First-principles data

| formula | symmetry | case | functional | remark | result |
|---|---|---|---|---|---|
| CuAu-ordered GaAlAs2 | P-4m2 | Rh on Ga's site, an ordered alloy | DD-RSH-CAM | less sure for a partly filled d or f shell | transition level above valence band (+1/0) 0.43 eV; transition level below conduction band (+1/0) 1.61 eV; transition level above valence band (0/-1) 0.75 eV; transition level below conduction band (0/-1) 1.29 eV |
| diamond cubic Si | Fd-3m | Cu on Si's site, in its lowest form at each charge | HSE | the spin is unsure | change in formation energy at a hydrostatic volume change of -1.5% (charge +1, Fermi level at the valence band top) -28 meV; change in formation energy at a hydrostatic volume change of +1.5% (charge +1, Fermi level at the valence band top) 22 meV; change in formation energy at -2% biaxial strain in the (001) plane in the most favourable orientation (charge +1, Fermi level at the valence band top) -372 meV; change in formation energy at -1% strain under uniaxial stress along [110] in the most favourable orientation (charge +1, Fermi level at the valence band top) -26 meV; change in formation energy at +1% strain under uniaxial stress along [110] in the most favourable orientation (charge +1, Fermi level at the valence band top) -8 meV |
| amorphous mixed oxide of indium, gallium and zinc in the atomic proportions 1:3:6 | - | O atom (bonded to 1 Ga and 3 Zn; 3.54 Å from the defect) at an O vacancy holding two H (charge +2; as one H on metal and a hydroxyl; the missing O was bonded to 1 In, 1 Ga and 2 Zn; nearest metals Ga at 1.9 Å, Zn at 2.0 Å, Zn at 2.2 Å, In at 3.1 Å and Ga at 3.5 Å) | r²SCAN | not checked against measurements; a learned potential made the glass; without the cell's charged background, about 0.2 eV higher per unit of positive charge; with the core hole its sign may differ | initial-state O 1s binding-energy shift (relative to its element's mean in the defect-free film) 0.29 eV; initial-state O 1s binding-energy shift (relative to the same atom without the defect) 0.15 eV |
| otherwise H-covered Si(001)-2×1, with one C atom just under the site | - | reaction SiHCl3(g) → SiHCl2* + Cl* (dissociative adsorption) at the two atoms of one dimer (bare Si and bare Si), 2.36 nm² cell | r²SCAN+rVV10 | - | zero-point correction to the activation barrier (from the adsorbed state) -0.01 eV; zero-point correction to the transition-state energy (relative to the separated reactants) 0.00 eV; zero-point correction to the adsorption energy before reaction 0.01 eV; zero-point correction to the reaction energy (from the separated reactants to the product) 0.03 eV |
| the aqueous equilibrium [CeF2(H2O)6]²⁺ + F⁻ ⇌ [CeF3(H2O)5]⁺ + H2O | - | - | r²SCAN-D4/SMD//B3LYP-D4 with 12 explicit outer waters | the same calculation in ωB97M-V/SMD missed its lab check; the method's mean absolute error on like measurements is 1.9 log units | log10 of the binding constant at 25 °C 7.3 |
| an O vacancy near the interface of monoclinic HfO2(001) on amorphous SiO2 | - | 1.5 Å into the monoclinic HfO2 from interface 1, at a site bonded to 3 Hf | r²SCAN | one site in one model; shallow levels aren't counted | stable charge with the Fermi level at the VBM of monoclinic HfO2 2 e; stable charge with the Fermi level at the CBM of monoclinic HfO2 0.00 e |
| the reaction CH3NC(CH3)O* → CH3NC(CH2)O* + H* on Ru(10-11) | - | - | rev-vdW-DF2 | - | C-H distance in the transition state (breaking bond) 1.52 Å; magnitude of the transition state's imaginary frequency (rigid slab) 879 cm-1; net Bader charge on the adsorbate in the transition state -0.80 e; zero-point correction to the forward barrier -0.15 eV |
| amorphous MoO3 with an OH density of 4.1 nm⁻², as a model of native Mo oxide | - | reaction O-H* + Mo(NtBu)2(NMe2)2 → O-Mo(NtBu)(NHtBu)(NMe2)2* (Mo(NtBu)2(NMe2)2 = bis(tert-butylimido)bis(dimethylamido)molybdenum), 1.46 nm² supercell | rev-vdW-DF2//r²SCAN+rVV10 | r2SCAN+rVV10 missed its lab check on barriers; a lower path may exist; an electron probably moves on adsorption; one patch of a glass that a learned potential made; the adsorbed molecule is an ion | activation barrier (from the adsorbed state) 0.30 eV |
| clean p(2×2)-reconstructed Ge(100) surface with asymmetric (buckled) dimers after uptake of 7.8 Br atoms/nm² | - | reaction Br(g) → Br(surface), 1.28 nm² surface cell | rev-vdW-DF2//r²SCAN+rVV10 | r2SCAN+rVV10 missed its lab check on metals; a rebuilt layer, which a real surface needn't reach | mean reaction energy (from zero up to this coverage) -2.72 eV |
| gas-phase dissociative electron attachment e⁻ + Hf(NEt2) → Hf + NEt2⁻ | - | - | B2GP-PLYP-D3(BJ)//ωB97X-D3(BJ) | not checked against measurements; an atom's spin-orbit lowering may be too small | thermochemical threshold energy at 0 K 3.34 eV |
| SiO2 (amorphous, 4.1 surface OH per nm²) | - | Cl atom (in a molecule with no bond to the surface; bonded to Si; accepting an H bond from O; one of 3 alike) of intact adsorbed Si(nPr)Cl3, surface coverage 0.69 nm⁻² | r²SCAN ΔSCF on r²SCAN+rVV10 geometries | its lab check passed, but had no case like this; one small patch, and a learned potential made the glass; the surface is metastable, as it has a lower form | core-level Cl 2p3/2 binding energy (from the vacuum level of the adsorbate-free surface, calibrated to one measured line) 205.91 eV |
| a free-standing (001) film of 4 cation layers cut from monoclinic (P21/c) Hf0.5Zr0.5O2 | - | Hf and Zr in alternate planes, with 2 × (O replaced by 2 F) on each face per 27 Å² cell | one-shot HSE06 on r²SCAN+rVV10 orbitals and geometries | this method missed its lab check; the k-mesh can miss a band edge | ionisation energy (from the bulk band edge, face with the higher vacuum level) 10.21 eV; ionisation energy (from the bulk band edge, face with the lower vacuum level) 10.16 eV |
| Si-terminated MoSi2(10-11) slab (hexagonal bulk structure) with SiCl2 adsorbed | - | - | RPBE//rev-vdW-DF2 | the same calculation in rev-vdW-DF2 missed its lab check on binding energies; some starts fell apart, so it may be short-lived | harmonic free energy of adsorption at 10 Pa (200 °C) -0.29 eV; harmonic free energy of adsorption at 10 Pa (300 °C) -0.03 eV; harmonic free energy of adsorption at 10 Pa (400 °C) 0.22 eV |
| W | Im-3m | S interstitial (S_{i}) | r²SCAN | not checked against measurements; may not be converged with the cell's size | formation energy relative to that of S's most stable site 3.26 eV |
| CH3CH(C)NCHCNC adsorbed on the Ni(111) surface | - | - | r²SCAN+rVV10//rev-vdW-DF2 | the same calculation in rev-vdW-DF2 missed its lab check | formation energy (against CH4(g), NH3(g) and H2(g)) 9.26 eV |
| gaseous Ru(OMe) | - | name: methoxoruthenium | CCSD(T)//ωB97X-D3(BJ) | not checked against measurements | vertical ionization energy 7.39 eV; adiabatic ionization energy 7.26 eV |
| amorphous Ga-Zn-O with Ga:Zn = 2:1 | - | nearest metal to an H on metal at interstitial H (charge -1) | r²SCAN | such values missed their lab check; a learned potential made the glass; most sites include a lasting rearrangement of the glass; most sites probably have a lower form | size of the quadrupole coupling C_Q of ⁷¹Ga (mean over 4 sites where that is Ga) 15.6 MHz; size of the quadrupole coupling C_Q of ⁷¹Ga (lowest of 4 sites where that is Ga) 9.8 MHz; size of the quadrupole coupling C_Q of ⁷¹Ga (highest of 4 sites where that is Ga) 26.9 MHz; scatter (1σ) of the size of the quadrupole coupling C_Q of ⁷¹Ga (over 4 sites where that is Ga) 7.8 MHz |
| a shorted capacitor of wurtzite Al0.67Sc0.33N (0001) between Pt(111) electrodes | - | 8 cation planes thick, ordered alloy with zigzag chains of the rarer cation, fcc Pt strained to fit the film, abrupt single-domain model, with 1/3 N added for each outermost cation at its top interface, polarized toward the top interface | r²SCAN+rVV10 | not checked against measurements | out-of-plane polarization in the film's middle as a share of the bulk's 101 % |
| isolated neutral P–Co diatomic system | - | lowest-lying state found, measured from the free-atom dissociation limit | scalar-relativistic CCSD(T) | not checked against measurements; less sure, as one determinant describes the pair poorly | interaction energy (1.8 Å apart) -1.018 eV |
| the reaction SiH2OC(CH3)(CHC(CH3)(O))* → SiHOC(CH3)(CHC(CH3)(O))* + H* on Co/Si-terminated CoSi(100) | - | - | optB88-vdW//rev-vdW-DF2 | not checked against measurements | reaction energy (each species adsorbed separately) 0.49 eV |
| wurtzite GaN | - | interstitial N (N_{i}), charge +2, spin 1/2, about C1 symmetry, nucleus: Ga with 4 N at 1.91 to 1.96 Å, 4.64 Å from the atom with the most spin | DD-PBE0 on HSE06 geometries | - | quadrupole coupling eQVzz/h of ⁶⁹Ga -12.1 MHz; net spin on the atom (in its Voronoi cell) 0.003 electrons |
| Ge–Si bond cleavage in Ge(OH)3-SiH3 (a cluster model of SiGe) by HF in aqueous solution | - | 3 added explicit waters, c(etchant) = 1 mol/L, along the associative path | LC-ωPBE-D3(BJ)/SMD//B3LYP-D4 | this method missed its lab check; in ωB97M-V/SMD it lies below a neighboring minimum, so is no barrier from that side | Gibbs energy of the first transition state relative to the separated reactants (Ge-F forms and 2 H transfers, 25 °C) 44.4 kJ/mol; Gibbs energy of the second transition state relative to the separated reactants (Ge-Si breaks, 25 °C) 179.9 kJ/mol; Gibbs energy of the third transition state relative to the separated reactants (2 H transfers, 25 °C) 175.0 kJ/mol |
| hexagonal wurtzite GaN(0001) slab between the N-terminated (111) surfaces of two HfN electrodes shorted together | - | 8 cation planes thick, rock-salt HfN strained to fit the film, abrupt single-domain model, at the interface that the polarization points away from | r²SCAN+rVV10 | not checked against measurements; an electrode reconstructed | distance from the film's outermost cations to the electrode's first plane 3.39 Å; buckling of the electrode's first plane 0.00 Å; Bader charge of the nearer half of the electrode 4.92 e/nm²; mean Bader charge of the film's outermost N -1.66 e; greatest height of the film's N beyond its outermost cations 0.66 Å |
| gaseous CF3OO | - | name: trifluoromethylperoxyl radical | binary-encounter-Bethe (BEB) theory on Hartree-Fock orbitals with an ωB97M-V threshold | not checked against measurements | total electron-impact ionization cross section at 200 eV 6.07 Å²; total electron-impact ionization cross section at 500 eV 4.12 Å²; total electron-impact ionization cross section at 1000 eV 2.65 Å² |
| amorphous In-Ga-Zn oxide (In:Ga:Zn = 1:1:2) | - | Ga atom (bonded to 5 O; to 4 O without the defect; 3.75 Å from the defect) at an O vacancy (charge +2; the missing O was bonded to 2 Ga and 1 Zn; nearest metals Zn at 1.9 Å, Ga at 2.2 Å, Zn at 2.5 Å, Zn at 2.6 Å and Ga at 2.9 Å) | HSE06 on r²SCAN geometries | such values missed their lab check; a learned potential made the glass; includes a lasting rearrangement of the glass | quadrupole coupling C_Q of ⁷¹Ga 18.0 MHz |
| transfer of CH3N(CH2)CH2CH2N(CH3)CH3 from adsorbed Co(CH3N(CH2)CH2CH2N(CH3)CH3) onto the Si-terminated CoSi2(111) surface leaving Co as an adatom | - | - | optB88-vdW//rev-vdW-DF2 | this method puts whole depositions too far uphill | reaction energy (each species adsorbed separately) 0.35 eV |
| Cu | Fm-3m | (7 7 -1) surface, unreconstructed, vicinal to (110) | RPBE on rescaled PBEsol geometries | not checked against measurements | work function 4.22 eV |
| amorphous mixed oxide of indium, gallium and zinc in the atomic proportions 4:1:1 | - | In atom (bonded to 5 O; 3.49 Å from the defect) at an O vacancy holding one H (charge +1; as H on metal; the missing O was bonded to 2 In, 1 Ga and 1 Zn; nearest metals In at 2.1 Å, Ga at 2.1 Å, In at 2.2 Å, Zn at 2.4 Å and Zn at 3.4 Å) | r²SCAN | not checked against measurements; a learned potential made the glass; without the cell's charged background, about 0.2 eV higher per unit of positive charge; with the core hole its sign may differ | initial-state In 1s binding-energy shift (relative to its element's mean in the defect-free film) 0.13 eV; initial-state In 1s binding-energy shift (relative to the same atom without the defect) 0.09 eV |
| MoPt2 | Immm | Fuchs–Sondheimer p = 0, no grain-boundary scattering, averaged over orientations | PBEsol + a Boltzmann size-effect model | not checked against measurements; its bulk resistivity comes from a calculation that missed its lab check; the lattice has imaginary phonons at 295 K in one or more functionals | square-wire resistivity at 295 K (5 nm wide) 38.9 μΩ cm; square-wire resistivity at 295 K (10 nm wide) 27.8 μΩ cm; square-wire resistivity at 295 K (20 nm wide) 22.2 μΩ cm; square-wire resistivity at 295 K (50 nm wide) 19.0 μΩ cm |
| alpha-Al2O3 | R-3c | interstitial O (O_{i}), most stable configuration of each charge state | HSE | not checked against measurements | transition level above valence band (+1/0) 1.22 eV; pressure coefficient of the transition level's height above the valence band (+1/0) -15 meV/GPa; pressure coefficient of the transition level's depth below the conduction band (+1/0) 66 meV/GPa |
| Si0.5Ge0.5(100)-(2×1), with one H on each dimer atom, after adsorbing 3.3 HCl per nm² | - | removal of one surface atom as SiCl4(g), 1.23 nm² surface cell | HSE06//r²SCAN+rVV10 | not checked against measurements; a rebuilt layer, which a real surface needn't reach; an upper bound; one random arrangement of the alloy | removal energy (at the easiest site found, with any ligands taken from the surface) -0.07 eV |
| the gas-phase ion-pair formation e⁻ + ZrCl2(NMe2)2 → ZrCl(NMe2)2⁺ + Cl⁻ + e⁻ | - | - | ωB97M-V//ωB97X-D3(BJ) | not checked against measurements | thermochemical threshold energy at 0 K 7.59 eV |